Simulation summary

crystal, symmetry, method, bulk elastic modulus [GPa]
Sr₃FeGaO₆, "Cmmm, no. 65", r2SCAN+U, 124
ZnUO4, P21/c, DFT (r2SCAN), 123
Hf₂TaSi₂, "P4/mbm, no. 127", DFT (r2SCAN), 176
Ag₂GaO₄, "I4₁/amd, no. 141", DFT (r2SCAN), 77